Computed values

* CuAl2 (I4/mcm), free-standing 0.99 nm thick (110) film, 9 atomic layers, both faces Al-terminated and cut 1.35 Å above the next Al layer, with 4.9 H atoms/nm² adsorbed in an ordered layer on the top face, 300 K, current along [001], by projection on atomic spheres: DFT-r2SCAN proportion of the total ballistic conductance G_bal in the hydrogen adlayer 0.6 %, layer-resolved ballistic conductance fraction (layer 1 from the top, Al plane) 8.0 %, layer-resolved ballistic conductance fraction (layer 2 from the top, Al plane) 4.5 %, layer-resolved ballistic conductance fraction (layer 3 from the top, Cu plane) 23.9 %, layer-resolved ballistic conductance fraction (layer 4 from the top, Al plane) 5.2 %, layer-resolved ballistic conductance fraction (layer 5 from the top, Al plane) 9.3 %
* reaction Mo((CH3)3CN)(N(CH3)2)* → Mo((CH3)3CN)* + N(CH3)2* on Mo(110): rev-vdW-DF2 Mo-N bond length in the transition state (breaking bond) 2.72 Å, TS imaginary mode frequency with a frozen slab (absolute value) 65 cm^-1, net Bader charge on the adsorbate in the activated complex -1.11 e, change in forward activation energy on including zero-point energy -0.04 eV
* gaseous Mg(SH), name: (sulfanyl)magnesium: ωB97M-V without VV10//ωB97X-D3(BJ) (remark: not checked against measurements) isotropic static electronic polarizability 11.3 Å3
* CH3CHO adsorbate on RuAl(100), Al-terminated: rev-vdW-DF2 shortest C–Al bond length between adsorbate and surface 2.06 Å, shortest O–Al bond length between adsorbate and surface 1.77 Å, largest C-H bond length inside the adsorbate 1.11 Å, C–C bond distance in the adsorbate 1.52 Å, C–O bond length in the adsorbate 1.45 Å
* hydroxylated m-HfO2(-111), OH_t = 2.3 nm⁻² and OH_br = 2.3 nm⁻² (t = terminal, br = bridging), reaction O-H* + SiMe3(OMe) → O-SiMe3* + MeOH (first ligand exchange), slab model with a 1.31 nm² lateral cell: ωB97M-V//r²SCAN+rVV10 (remark: r2SCAN+rVV10 missed its lab check on barriers; the barrier may be largely the molecule's release from another site; the saddle covers only part of the step) ΔE‡ (from the adsorbed state) 0.87 eV, apparent barrier referenced to separated reactants -0.58 eV, reverse barrier height with respect to the products in their adsorbed state 0.64 eV, energetic span δE, max(Ej − Ei) with state j after state i, desorption included 1.39 eV
* Mg on Ga's site with added H near the interface of amorphous HfO2 on amorphous InGa3Zn2O8, 2.9 Å into the amorphous InGa3Zn2O8 from interface 1: HISS (remark: one site in one model; not checked against measurements) passivation energy with respect to molecular H2 for EF at midgap of amorphous InGa3Zn2O8 (exothermic < 0) -2.61 eV
* Ta(NH)Br4* dissociation to Ta(NH)Br3* + Br* over ε-TaN(10-11) with N termination: r²SCAN+rVV10//rev-vdW-DF2 (remark: this method puts whole depositions too far uphill) ΔE_rxn (species adsorbed separately) -1.13 eV
* gas-phase dissociative electron attachment e⁻ + HfCp(OMe)2 → HfCp(OMe) + OCH3⁻: r²SCAN-D4//ωB97X-D3(BJ) (remark: not checked against measurements) 0 K thermochemical threshold energy 3.65 eV
* germanium-doped wurtzite Al0.75Sc0.25N (18.8% of the cation sites) with 6.25% compensating cation vacancies, stress-free, single Al24Sc12Ge9N48 special quasirandom structure, lowest-barrier path found without constraints for polarization reversal in 48 formula units: DFT-r2SCAN (remark: not checked against measurements) activation barrier for ferroelectric switching 50.0 meV per formula unit
* corundum (Al2O3), antimony substitutional on aluminum (Sb_Al), charge -1, spin 1/2, about C3 symmetry, nucleus: Al with 6 O at 1.90 to 1.94 Å, 3.13 Å from the atom with the most spin: DD-PBE0 on HSE06 geometries (remark: the isotropic part lacks core polarization) isotropic component of the aluminum-27 hyperfine interaction -4.64 MHz, b(²⁷Al) = (A∥ − A_iso)/2 0.52 MHz
* one Sr atom on a perfect, vacancy-free 1H-TaS2 ML sheet (freestanding), as-landed position, N_sheet = 48 with PBC: rev-vdW-DF2 vacuum level on the atom's side minus Fermi level 4.23 eV
* NbCl4 (C2/m): rev-vdW-DF2 ω_max (no LO–TO splitting) 412 cm^-1, zero-point energy 0.036 eV atom⁻¹, molar vibrational entropy at 298 K (per mole of formula units) 161.9 J/(mol K)
* cluster of 4 Ir atoms on the clean rutile TiO2(110) surface, most stable structure located, not reacted with the substrate: HSE06+D3(BJ)//r²SCAN+rVV10 (remark: the same calculation in r2SCAN+rVV10 missed its lab check; depends on the slab's thickness) −E_form per atom of the adsorbed cluster, relative to isolated adatoms (positive = stable) 1.97 eV, energy released per atom on forming the adsorbed cluster from free gas-phase atoms (positive if exothermic) 4.39 eV, energy cost of dividing into two surface-bound clusters with 2 and 2 atoms 2.64 eV
* Sb-doped Si3Ge (P-4m2, 6.25% of Ge sites substituted, 7.5×10²⁰ cm⁻³), chemically ordered alloy, periodic neutral impurities, r2SCAN lattice of the undoped host, spin-orbit coupling neglected: LAK on r²SCAN geometries (remark: the same calculation in HSE06 missed its lab check; the sampled k-points may miss some valleys) Fermi level position above the VBM 1.279 eV, optical effective mass of the conduction electrons 0.456 m₀, unscreened plasma frequency 1.51 eV
* gaseous Mo(N2), name: (dinitrogen)molybdenum: CCSD(T)//ωB97X-D3(BJ) (remark: not checked against measurements) IE_ad 6.44 eV, vertical electron affinity 0.69 eV, adiabatic electron affinity (AEA) 0.72 eV, VDE (anion) 0.72 eV
* gas-phase dissociative electron attachment e⁻ + Sn(iPr)(NMe2)3 → Sn(NMe2)3 + iPr⁻: PBE0-D3(BJ)//ωB97X-D3(BJ) (remark: not checked against measurements) 0 K thermochemical threshold energy 2.56 eV
* Sc:Hf0.5Zr0.5O2 in the antipolar Pbca phase, 6.25 cation% Sc, with compensating V_O on 1.56% of O sites, epitaxial constraint: polar phase (001), biaxial strain -2%, orientation of lowest energy for this phase, 1 SQS, Hf15Zr15Sc2O63: HSE06 on r²SCAN+rVV10 geometries (remark: not checked against measurements) relative energy with respect to the ferroelectric Pca2_1 film -42.7 meV per formula unit
* cubic NiAl (Pm-3m, #221), freestanding nanowire (growth direction [111], diameter 1.27 nm), wire stoichiometry Al27Ni27, 54 atoms in the 1D unit cell: PBEsol on rescaled r²SCAN geometries electronic density of states at the Fermi energy, N(EF) 0.565 states/(eV atom)
* an adlayer of NO on Pt(111), 1.29 nm² cell: r²SCAN+rVV10//rev-vdW-DF2 (remark: a forced packing, past saturation) average adsorption energy per adsorbate at a coverage of 13.2 nm⁻² (negative if bound) -1.30 eV, average adsorption energy per adsorbate at a coverage of 14.8 nm⁻² (negative if bound) -1.08 eV
* gas-phase dissociative electron attachment e⁻ + Si(NMe2)(OMe)3 → Si(OMe)3 + NMe2⁻: ωB97M-V//ωB97X-D3(BJ) (remark: not checked against measurements) 0 K thermochemical threshold energy 3.99 eV
* In-Ga-Zn oxide (amorphous, 2:1:1 metal atomic ratio), O atom (bonded to 2 In and 1 Ga; 3.18 Å from the defect) at an O vacancy holding one H (charge +1; as H on metal; the missing O was bonded to 2 In and 2 Zn; nearest metals Zn at 1.8 Å, Zn at 2.0 Å, In at 2.3 Å, In at 2.6 Å and Ga at 3.4 Å): DFT-r2SCAN (remark: such values missed their lab check; a learned potential made the glass) ¹⁷O quadrupolar coupling constant C_Q 5.48 MHz, quadrupolar asymmetry 0.09
* OH-terminated amorphous SiO2 (4.1 OH nm⁻²), N atom (in a molecule with no bond to the surface; bonded to 2 C and Ta; accepting an H bond from O) of intact adsorbed Ta(NMe2)5, surface concentration Γ = 0.69 nm⁻²: HSE06 ΔSCF on r²SCAN+rVV10 geometries (remark: its lab check passed, but had no case like this; one small patch, and a learned potential made the glass; the surface is metastable, as it has a lower form; at best metastable, as a reacted form is lower) N 1s BE (vs. E_vac of the adsorbate-free surface, one-point calibration to experiment) 403.77 eV
* W(110) with adsorbed BBr2: r²SCAN+rVV10//rev-vdW-DF2 (remark: the same calculation in rev-vdW-DF2 missed its lab check; some starts fell apart, so it may be short-lived) E_f [HBr(g)/BH3(g)/H2(g) reference] -3.80 eV
* monoclinic InGaZnO4 (P2/m, #10), tungsten–vacancy defect pair (W_In–V_In), Ga and Zn ordered in rows, charge +1, spin 1/2, on the In site with 6 O at a mean 2.19 Å and the In site with 6 O at a mean 2.19 Å, about C1 symmetry, nucleus: Zn with 5 O at 1.97 to 2.20 Å, 2.02 Å from the atom with the most spin: PBEsol on HSE06 geometries quadrupole coupling constant of ⁶⁷Zn -12.0 MHz, net unpaired spin inside the atomic Voronoi polyhedron 0.045 electrons